First-principles data

- CaZn3O4 in Cm, T = 300 K: r²SCAN lattice thermal conductivity along the a axis within a single 100 nm grain 7.0 W/(m K), κL along b in a single 100 nm grain 9.3 W/(m K), single-grain lattice thermal conductivity κl (c axis, 100 nm grain) 5.5 W/(m K)